{"compound": "a Si dangling bond (backed by one Ge, one O and one Si) with P in place of the Si near the interface of HfO2/SiO2 on Si0.5Ge0.5(001) strained to Si", "system": "0.6 Å into the Si0.5Ge0.5 from interface 1, the upper (001) face of Si0.5Ge0.5 against SiO2", "method": "r²SCAN", "remark": "one site in one model; shallow levels aren't counted", "charge state with the lowest formation energy at every Fermi level in the Si0.5Ge0.5 gap [e]": 0.00}
{"compound": "O vacancy near the interface of SiO2 on Si-strained Si0.5Ge0.5(001)", "system": "2-coordinated site (all Si) in amorphous SiO2, 2.7 Å away from interface 1", "method": "TASK", "remark": "one site in one model; shallow levels aren't counted", "charge state with the lowest formation energy at every Fermi level in the Si0.5Ge0.5 gap [e]": 0.00}